Computed values

crystal	space group	system	functional	result	experiment
orthorhombic ordered Ga0.5Al0.5As0.5P0.5	I2_12_12_1	Te replacing As (Te_As), substitution level 1/8	PBE	lattice constant a 5.672 Å; lattice constant b 5.672 Å; lattice constant c 11.24 Å; mean distance from the doped site to its 4 nearest neighbours 2.705 Å; change in volume per atom 1.846 %	-
tetragonal IrPdGe	P4/nmm	Pb replacing Ge (Pb_Ge), substitution level 1/8	r2SCAN	lattice constant a 3.906 Å; lattice constant c 6.366 Å; mean distance from the doped site to its 5 nearest neighbours 2.696 Å; change in volume per atom 2.541 %	-
NbZrCN	P3m1	-	PBE	lattice constant a 3.146 Å; lattice constant c 5.466 Å; density 7.448 g/cm³; mean distance to the nearest neighbour 2.248 Å; mean distance from Nb to its 6 nearest neighbours 2.241 Å	-
CsCl-type RhIn	Pm-3m	-	PBEsol	lattice constant a 3.190 Å; density 11.14 g/cm³; mean distance to the nearest neighbour 2.763 Å; shortest distance between two atoms 2.763 Å	a = 3.2 Å (CsCl type (B2))
ScPb2NbO6	Amm2	N substituting for O (next to 1 Nb, 1 Pb and 1 Sc), 8.33% N	PBE	lattice constant a 8.221 Å; lattice constant b 5.873 Å; lattice constant c 5.997 Å; mean distance from the doped site to its 3 nearest neighbours 2.212 Å; change in volume per atom 0.663 %	-
orthorhombic ordered Hf0.5Ti0.5O2	Pmc2_1	Ta replacing Hf (Ta_Hf), substitution level 1/4	r2SCAN	lattice constant a 3.901 Å; lattice constant c 6.153 Å; mean distance from the doped site to its 5 nearest neighbours 1.919 Å; change in volume per atom -0.032 %	-
rhombohedral ordered Cs0.5Rb0.5O3Cl	R3m	-	PBE	lattice constant a 6.248 Å; lattice constant c 18.76 Å	-
rock-salt HfN	Fm-3m	S substituting for N, 12.5% S	PBE	lattice constant a 4.641 Å; mean distance from the doped site to its 6 nearest neighbours 2.482 Å; change in volume per atom 6.248 %	-
trigonal ordered Ta0.5Nb0.5N	P3m1	-	r2SCAN	lattice constant a 2.962 Å; lattice constant c 16.82 Å	-
monoclinic SrPb	P2_1/m	-	PBE	lattice constant a 5.121 Å; lattice constant b 4.691 Å; lattice constant c 6.719 Å; density 6.559 g/cm³; mean distance to the nearest neighbour 3.326 Å; mean distance from Sr to its 9 nearest neighbours 3.689 Å	-
1T-tantalum(IV) sulfide	-	Br replacing S (Br_S), substitution level 1/18	r2SCAN+D3(BJ)	lattice constant a 3.381 Å; lattice constant c 5.993 Å; mean distance from the doped site to its 3 nearest neighbours 2.754 Å; change in volume per atom 2.225 %	-
TiSi2 (titanium disilicide)	-	(001) slab, thickness t ≈ 9 Å	PBE	lattice constant a 4.787 Å; lattice constant b 4.787 Å; mean distance to the nearest neighbour 2.508 Å; height between the outermost atoms 6.426 Å	-